DFT results

CaPbO2S (space group P4mm) | MACE-MPA-0 (machine-learned potential) (remark: without LO-TO splitting) | highest optical phonon frequency at Γ: 406 cm^-1
BeSe (space group P42/mnm), +1% uniaxial strain along [001] | GFN1-xTB (tight binding) | E_strained − E_unstrained: 0.950 meV atom⁻¹ | uniaxial stress σ (positive in tension): 1.678 GPa
MgAgSe2O6 (space group C2/m) | SevenNet-l3i5 (machine-learned potential) | modulus of rigidity (Hill average): 14.73 GPa | VRH Young's modulus: 39.26 GPa | Poisson's ratio νH in the Hill approximation: 0.332 | longitudinal sound speed in the polycrystalline material: 3.799 km s⁻¹ | aggregate shear-wave velocity VS: 1.904 km s⁻¹ | Debye temperature from elastic constants: 253.5 K
Ba2MgSeO6 (space group Fm-3m) | DFT (LDA) | bulk elastic modulus: 141 GPa
WCu2Ag (space group P4/mmm) | PET-MAD-S 1.6 (machine-learned potential) (remark: without LO-TO splitting) | highest optical phonon frequency at Γ: 225 cm^-1
SrPdCuZn (space group R3m) | BLYP | E_form: -0.53 eV per atom
InGa4Sb5 (space group I-4) | DFT-PBEsol | cell volume per atom: 29.7 Å³/atom
RbCdYCl6 (space group P312) | DFT-HSE06 | crystallographic density Dx: 2.746 g/cm^3 | average nearest-neighbor distance: 2.727 Å | a-axis lattice constant: 6.921 Å | lattice parameter c: 7.282 Å | average nearest-neighbor distance around Cl (CN = 2): 2.650 Å
HfNbO4 (space group I-4m2), at 16 GPa | vdW-DF3-opt2 | calculated electronic band gap: 0.00 eV
MgV2Rh3 (space group P4/mmm) | HISS | calculated electronic band gap: 0.00 eV
AuInAg2 (space group P4/mmm) | N12 | calculated electronic band gap: 0.00 eV
CaSnAs2 (space group I-42d) | r2SCAN+D3(BJ)-ATM | calculated electronic band gap: 1.19 eV